compound  symmetry  method  remark  ΔE relative to Amm2 [meV per atom]
Sr2ZrSnO6  P4/mmm  DFT-PBEsol  doubtful: it includes the strain energy of another functional's geometry  0.02
NaLaZr2O6  Fm-3m  DFT-PBE  doubtful: it includes the strain energy of another functional's geometry  97.34